## Ru₄PdGa₅ (P4/mmm)
WC results
volume per atom: 13.7 Å³ per atom

## Al₆NAs₅ (R3)
MACE-MPA-0 (machine-learned potential) results
E_f: -0.52 eV per atom

## SrCaLa₂Ag₂S₆ (Pm)
r²SCAN results
CBM effective mass: 0.52 m₀

## C₄H₈N₁₀S₈ (P1̄)
HSE06+D3(BJ) results
CBM effective mass: 1.93 m₀

## Au₂ZnSiS₃Se (Cm)
PBEsol+D3(BJ) results
orientationally averaged effective hole mass (harmonic average): 0.466 m₀

## MnFe₃Pd₃Ni (Pmm2), pressure: 8 GPa
GGA-PBEsol results
net spin moment: 1.69 μ_B/atom

## Hg₂PbBi₅ (Cm)
GGA-PBEsol results
volume per atom: 29.2 Å³ per atom

## stannite Cu₂ZnSiTe₄, uniaxial strain ∥ [110]: +3%
HSE results
calculated min. direct gap: 0.991 eV
measured: unstrained Cu2ZnSiTe4 (stannite, I-42m): band gap = 1.47 eV (300 K, direct)

## Sb2Te3 (R-3c)
MVS results
calculated band gap: 0.00 eV
measured: Sb2Te3 (phase not stated): band gap = 0.3 eV (approximate value, p-type)

## In₄NSb₃ (Pmm2)
BEEF-vdW results
DOS near E_F (about ±0.2 eV): 0.151 states/eV per atom

## In₃VO₄ (Imm2)
LDA results
calculated min. direct gap: 1.239 eV

## TeSO₄ (C2/c), pressure: 2 GPa
HSE06+D3 results
calculated band gap: 3.85 eV

## Co2AuSn (P4/mmm)
MACE-MPA-0 (machine-learned potential) results
volume per atom: 14.7 Å³ per atom

## HfTi2S6 (C2/m)
HSE12s results
calculated band gap: 1.04 eV

## FrCs₃H₄O₄ (P1), P1 ordering, 40% unlike pairs
PBEsol0 results
remark: doubtful: it includes the strain energy of another functional's geometry
energy per atom referenced to the P1-ordered phase with 50% unlike pairs: -0.187 meV per atom

## C₂H₆N₄Se₂ (P2₁/c)
rVV10 results
volume per atom: 11.4 Å³ per atom

## magnetite (Fe3O4) (Fd-3m), +1.5% shear strain between [110] and [001]
GGA-PBEsol results
DOS near E_F (about ±0.4 eV): 0.507 states/eV per atom
spin polarisation of the electronic states near the Fermi level: -67.12 %
largest on-site spin moment: 3.499 Bohr magnetons
strain energy: 0.379 meV per atom
shear stress: 0.927 GPa
measured: unstrained Fe3O4 (Fd-3m): ordered moment = 3.6 μB (single crystal, for Fe, 298 K, B (octahedral) site, possibly 1.2% Ti, room temperature uncertain)

## ZnNi₅ (Cmmm)
optB86b-vdW results
net spin moment: 0.31 μ_B/atom

## HfRh₅ (Cmmm), pressure: 8 GPa
PET-OMAD-S (machine-learned potential) results
volume per atom: 13.9 Å³ per atom

## lead zirconate (P2₁/m), uniaxial strain ∥ [010]: +1.2%
HSE results
a: 5.635 Å
cell length b: 3.522 Å
length of lattice vector c: 7.126 Å
density ρ: 8.193 g/cm^3
average distance from each atom to its closest neighbor: 2.111 Å
shortest Pb–neighbor distance in the first coordination shell: 2.230 Å
measured: unstrained PbZrO3 (Pbam): density = 8.3 g/cm³

## Ca₂MnI₆ (R3̄)
rev-vdW-DF2 results
c44: 5.64 GPa
largest on-site spin moment: 4.344 Bohr magnetons
VRH Poisson's ratio: 0.264

## CuIn₃Sb₂Te₂ (P4̄m2)
r²SCAN results
volume per atom: 32.8 Å³ per atom

## Ru₃NiAl₄ (Cmmm), uniaxial strain ∥ [001]: -0.8%
GGA-PBEsol results
volume per atom: 12.8 Å³ per atom

## Mg2HgMnTe4 (P3m1)
GGA-PBEsol results
remark: not the ground state
volume per atom: 32.9 Å³ per atom